Calculated properties

## spinel CdCr2S4 (space group Fd-3m), (110) surface
r2SCAN meta-GGA results
remark: may be polar
surface energy per unit area: 0.96 J/m2

## (211) Fe9Ni2Pt5 surface (space group #123)
r2SCAN meta-GGA results
surface energy per unit area: 2.18 J/m2

## Sc3AlO (space group Pm-3m), (211) surface
r2SCAN meta-GGA results
surface energy per unit area: 1.56 J/m2

## (201) Co4NiGa5 surface (space group #83)
r2SCAN meta-GGA results
surface energy per unit area: 1.78 J/m2

## PdTiO4 (space group I-4m2), (101) surface
r2SCAN meta-GGA results
surface energy per unit area: 0.90 J/m2

## (11-20) V2Cr2GaAl surface (space group #156)
r2SCAN meta-GGA results
surface energy per unit area: 2.08 J/m2

## (20-21) Zr3Co3GaSi2 surface (space group #189)
r2SCAN meta-GGA results
surface energy per unit area: 2.09 J/m2

## (011) V3BO surface (space group #63)
r2SCAN meta-GGA results
surface energy per unit area: 2.69 J/m2

## (0001) Sc3VO6 surface (space group #148)
r2SCAN meta-GGA results
surface energy per unit area: 1.40 J/m2

## (112) SrCoGe surface (space group #109)
r2SCAN meta-GGA results
surface energy per unit area: 0.78 J/m2

## (001) Ta4Ni3PtB4 surface (space group #6), without spin polarization
r2SCAN meta-GGA results
surface energy per unit area: 3.05 J/m2

## (11-20) Co3Ni4B3 surface (space group #186)
r2SCAN meta-GGA results
surface energy per unit area: 2.55 J/m2

## GeTc2O6 (space group Pbcn), (100) surface
r2SCAN meta-GGA results
surface energy per unit area: 1.39 J/m2

## (11-1) LaAlTcO5 surface (space group #15)
r2SCAN meta-GGA results
surface energy per unit area: 1.48 J/m2

## (11-22) TiNb3Te6 surface (space group #182)
r2SCAN+rVV10 results
surface energy per unit area: 0.85 J/m2

## (111) KFeO2 surface (space group #43)
r2SCAN meta-GGA results
remark: may be polar
surface energy per unit area: 0.64 J/m2

## KSrRhNbO6 (space group Fddd), (110) surface
GGA-PBEsol results
surface energy per unit area: 0.97 J/m2

## ScAuSi (space group F-43m), (111) surface
r2SCAN meta-GGA results
remark: may be polar
surface energy per unit area: 1.52 J/m2

## (101) RbAg2F4 surface (space group #11)
r2SCAN meta-GGA results
surface energy per unit area: 0.21 J/m2

## (211) WRe surface (space group #227)
r2SCAN meta-GGA results
surface energy per unit area: 3.36 J/m2

## (100) Mo3Mn surface (space group #225)
r2SCAN meta-GGA results
surface energy per unit area: 2.80 J/m2

## (221) Na4PbO4 surface (space group #63)
r2SCAN meta-GGA results
surface energy per unit area: 0.63 J/m2

## (100) Cs2PbZnO4 surface (space group #82)
r2SCAN meta-GGA results
remark: may be polar
surface energy per unit area: 0.83 J/m2

## AlSiO2N (space group Cc), (110) surface
r2SCAN meta-GGA results
remark: may be polar
surface energy per unit area: 1.67 J/m2